- amorphous indium-zinc oxide (1:3 In:Zn), O atom (bonded to 1 In and 3 Zn; 3.16 Å from the defect) at an O vacancy holding two H (charge 0; as two H on metals; the missing O was bonded to 4 Zn; nearest metals Zn at 1.7 Å, Zn at 2.0 Å, Zn at 2.5 Å, Zn at 3.1 Å and Zn at 3.4 Å): r2SCAN meta-GGA (remark: such values missed their lab check; a learned potential made the glass; includes a lasting rearrangement of the glass) ¹⁷O quadrupole coupling constant (C_Q) -3.06 MHz, EFG tensor asymmetry 0.41